DFT results

r2SCAN+rVV10 predicts that initially unpassivated nickel (100) surface with hydrogen adsorbed to an areal density of 4.2 atoms/nm² (in-plane supercell area: 0.96 nm2) (remark: a rebuilt layer, which a real surface needn't reach; from a provisional projection) has an average back-bond ICOHP to Ni before surface modification (bonds that stay intact, surface Ni that receives 1 added H) of -1.15 eV and an average back-bond ICOHP to Ni after surface modification (unbroken bonds, surface Ni with 1 added H) of -0.97 eV. r2SCAN+rVV10 predicts that NiAl (110) surface, bare before adsorption, with 1.1 × 10¹⁴ S atoms/cm² adsorbed (in-plane supercell area: 0.92 nm2) (remark: from a provisional projection) has a ⟨ICOHP⟩ of intact Al–Ni back bonds, before modification, surface Al sites taking up 1 added S of -1.42 eV and a mean ICOHP of the intact Al–Ni back bonds after modification, for surface Al bonded to 1 added S of -1.22 eV.